formula; system; functional; remark; result
amorphous In2O3; interstitial N, mean over sites; DFT-HSE06; "this method failed its lab check; a learned potential made the glass"; "U_eff (q = 0) 0.19 eV; U_eff (q = -1) 0.24 eV; U_eff (q = -2) -0.55 eV"
amorphous Ge19Te63Se18; -; r2SCAN with HSE06's shift; "a learned potential made the glass; this method failed a lab check: Tauc gap, between like materials"; calculated optical band gap (Tauc) 0.782 eV